First-principles data

amorphous InGaZnO4, O atom (bonded to 3 In and 1 Zn at 2.11 to 2.35 Å), defect-free, quenched sample 1 | HSE06 on r2SCAN geometries (remark: such values missed their lab check; a learned potential made the glass) | nuclear quadrupole coupling constant C_Q of ¹⁷O -1.94 MHz
Ga2O3 (amorphous), O atom (bonded to 3 Ga at 1.83 to 1.93 Å) (the lower in coupling of 2 such), defect-free, quenched sample 2 | LAK on r2SCAN geometries (remark: such values missed their lab check; a learned potential made the glass) | nuclear quadrupole coupling constant C_Q of ¹⁷O 5.68 MHz